DFT results

* orthorhombic FeTcO$_3$ (Pnma): r2SCAN+U density 6.35 g/cm³
* rhombohedral LiMgH$_3$ (R3c): HSE06 calculated least direct gap 5.45 eV
* tetragonal MnTi$_2$O$_4$ (I4$_1$/a): r2SCAN+U lead of parallel spins over the best other order -20 meV per magnetic atom
* hexagonal TaCo$_3$H (P6$_3$/mmc): r²SCAN formation energy -0.10 eV/atom
* tetragonal Gd$_2$Pd$_4$PtHg (P4/mmm): r²SCAN largest atomic moment 7.03 μB, magnetisation 0.00 T, size of the spin polarisation at Fermi level 25 %, lead of parallel spins over the best other order -5 meV per magnetic atom
* rhombohedral LiPbIrF$_6$ (R3): r²SCAN formation energy -2.23 eV/atom
* rhombohedral LiSnBr$_3$ (R3c): r2SCAN+rVV10 net magnetic moment 0.00 μB/atom
* HSi3O5F (Pm): PBE volume 23.6 Å³/atom
* monoclinic BaTbAgS$_3$ (C2/m): r²SCAN density 5.56 g/cm³, energy above competing phases 15 meV/atom
* trigonal NaMnIO$_6$ (P312): r2SCAN+U volume 12.4 Å³/atom
* cubic YbIr$_2$ (Fd$\bar{3}$m): PBE density 17.20 g/cm³, energy above competing phases -179 meV/atom, cohesive energy 6.07 eV/atom, states at Fermi level 2.18 per eV per atom
* Tl2Hg3S4 (P1): an optimally tuned hybrid (PBE-based) tuned share of exact exchange at short range 21.8 %, spread of the Wannier function that it's tuned on 2.55 Å²